compound, case, theory, remark, out-of-plane electric field E_film (negative if opposed to the polarization P) [MV/cm]
short-circuited Mo(110)/wurtzite Al0.67Sc0.33N(0001)/Mo(110) capacitor, "8 cation planes thick, ordered alloy with zigzag chains of the rarer cation, at -2% biaxial strain, bcc Mo strained to fit the film, abrupt single-domain model", TASK on r2SCAN+rVV10 geometries, not checked against measurements; the electrode is strained by up to 6.3%, 3.9
short-circuited Mo(110)/Hf0.5Zr0.5O2(001)/Mo(110) capacitor with a polar Pca2_1 film, "8 cation planes, ordered alloy film, bcc Mo strained in-plane to the film, monodomain with abrupt interfaces, P from cubic fluorite, top electrode's first atomic layer swapped entirely for Nb, up-polarized (toward the top interface)", RPBE on r2SCAN+rVV10 geometries, not checked against measurements, -1.9